First-principles data

[ωB97M-V//r2SCAN+rVV10] Si(nPr)(OMe)3 adsorbed on α-cristobalite SiO2(101) with 2.4 OSiMe3 and 2.4 OH per nm², molecular adsorption, coverage 0.61 nm⁻² (remark: not checked against measurements; distant slab atoms move, so it may depend on the cell's size; one of several forms of this termination): adsorbate binding energy Eb (more negative = stronger binding) = -0.89 eV